Simulation summary

CaBaB2O5 [C2]
functional: r²SCAN
remark: doubtful
m_h* (harmonic average over directions): 3.171 m_e